In3Ga2AsSb4 (#8), (010) surface, film thickness 4.4 Å | DFT (r2SCAN) | VBM depth below vacuum: 5.08 eV
BaSbSe2F (#14), two-dimensional structure, 2L | r2SCAN+D3(BJ) | VBM depth below vacuum: 5.76 eV
hexagonal LaBr3, (0001) surface, film thickness 11.1 Å | DFT (LDA) | VBM depth below vacuum: 6.81 eV
Na2ScO6I (R-3), (11-20) surface, 11.0 Å film | DFT (r2SCAN) | VBM depth below vacuum: 6.49 eV
Y2Cu2O5 (C2/m), (010) surface, 7.8 Å film | DFT (r2SCAN) | VBM depth below vacuum: 4.37 eV
Cu2CdIn2Se5 (Cm), (010) surface, 6.2 Å film | DFT (r2SCAN) | VBM depth below vacuum: 4.68 eV
ordered Rb0.5K2.5As (#156), (11-20) surface, film thickness 5.8 Å | DFT-PBEsol | VBM depth below vacuum: 1.99 eV
CuGeNO (Pmc21), (010) surface, 13.5 Å film | hybrid DFT (HSE06) | VBM depth below vacuum: 6.23 eV
CuCdAlTe3 (#8), (010) surface, film thickness 6.5 Å | hybrid DFT (HSE06) | VBM depth below vacuum: 5.51 eV
KLi2F3 (#139), (100) surface, film thickness 5.6 Å | DFT (r2SCAN) | VBM depth below vacuum: 7.40 eV
BaAgSbSe3 (#11), (010) surface, film thickness 4.2 Å | DFT (r2SCAN) | VBM depth below vacuum: 4.69 eV
PbS2, (010) film, about 10 Å thick | DFT-PBEsol | VBM depth below vacuum: 4.25 eV